DFT results

Crystal	Case	Method	Remark	Arsenic-75 hyperfine tensor eigenvalue with the smallest absolute value [MHz]	Principal HFCC A(⁷⁵As), intermediate in magnitude [MHz]	⁷⁵As principal hyperfine coupling constant of largest magnitude [MHz]
GaAs (gallium arsenide)	osmium incorporated on the gallium sublattice, charge 0, spin 1/2, about C3v symmetry, nucleus: As with 4 Ga at 2.45 to 2.46 Å, 6.24 Å from the atom with the most spin, mean of 3 alike	HSE06 hybrid DFT	sensitive to the k-mesh; the isotropic part lacks core polarization; in a test radical the isotropic part was over 25% off the all-electron value	55.9	56.8	73.3